First-principles data

Within r²SCAN+SOC, Cs₂Cu₂HgCl₆ [#12] is found to have a valence spin splitting of 0.00 meV, a valence spin splitting coefficient α of 0.00 eV Å, a conduction spin splitting of 0.00 meV and a conduction spin splitting coefficient α of 0.00 eV Å. Cs₂NaVO₄ [#11] was studied in r²SCAN+SOC, where its valence spin splitting equals 0.00 meV, its valence spin splitting coefficient α equals 0.00 eV Å, its conduction spin splitting equals 0.00 meV and its conduction spin splitting coefficient α equals 0.00 eV Å.